DFT results

## AlGaSc2O6 in R3, Si atom occupying a Ga lattice site (SiGa), substitution level 1/4
PET-OMat-S+D3(BJ) (machine-learned potential) results
ΔE_sub: -1.25 eV

## (11-20)-oriented wurtzite InN surface, 5.3 Å thin film
revPBE+D3(BJ) results
remark: doubtful: it includes the strain energy of another functional's geometry
surface energy per unit area: 1.69 J/m²

## HfTe2 in P-3m1, vanadium atom occupying a Hf lattice site, substitution level 1/9
LDA results
remark: doubtful: it includes the strain energy of another functional's geometry
ΔE_sub: 1.97 eV

## Zr3HfSe4S4 in C2
r2SCAN results
crystallographic density Dx: 4.902 g/cm^3
mean nearest-neighbour (NN) spacing: 2.527 Å
lattice parameter along the a axis: 7.359 Å
cell length b: 11.21 Å
c-axis lattice parameter: 7.359 Å
cell angle beta (conventional cell): 90.05 deg

## C15 ZrMo2 in Fd-3m, W substituting for Mo, 1 in 16
PBEsol results
ΔE_sub: 0.01 eV

## ReCs2Cl6 in Fm-3m
HSE06 results
calculated maximum bandgap in the neighbourhood of the Fermi energy: 2.908 eV
calculated E_LUMO − E_HOMO: 2.908 eV
largest on-site spin moment: 2.596 Bohr magnetons

## 1T-TaS2 in P-3m1, 2D sheet, 5 layers thick
PBE+D3(BJ) results
mean nearest-neighbour (NN) spacing: 2.466 Å
thickness excluding van der Waals radii: 26.27 Å
average spacing between adjacent layers: 5.792 Å

## ordered MoS1.5Se0.5 in P21/m, 2D sheet, 2 layers thick
r2SCAN+rVV10 results
electron affinity (EA): 4.52 eV

## AlInScN3 in P3m1
PBEsol results
lattice parameter along the a axis: 3.120 Å
c-axis lattice parameter: 7.604 Å
crystallographic density Dx: 5.926 g/cm^3
mean nearest-neighbour (NN) spacing: 2.169 Å
avg. distance from Sc to its 6 NNs: 2.208 Å

## (001)-oriented baddeleyite-type HfO2 surface, 7.9 Å thin film
PBE results
electron affinity (EA): 2.80 eV
measured: HfO2 (phase not stated): electron affinity = 2.7 eV

## Fe3Mn in P-6m2, neutral Fe vacancy (VFe) (next to 12 Fe), 36-atom supercell
r2SCAN results
average DOS within approximately ±0.4 eV of the Fermi level: 1.213 states/eV per atom

## W2MoSi6 in Fmmm, (001) surface, 13.6 Å film
PBEsol results
work function φ: 4.40 eV

## LuTaO4 in P2/c, (001) surface, 5.2 Å film
HSE06@PBE results
calculated band gap: 5.04 eV

## (100)-oriented ordered Hf0.5Ti0.5O2 surface in Pmma, 3.9 Å thin film
HSE06 results
electron affinity (EA): 3.78 eV

## (11-20)-oriented AlYN2 surface in R-3m, 8.0 Å thin film
HSE06 results
ionization potential (IP): 3.70 eV

## Zn3SeTe2 in I-4m2
PBE+D3 results
calculated maximum bandgap in the neighbourhood of the Fermi energy: 1.183 eV
calculated E_LUMO − E_HOMO: 1.183 eV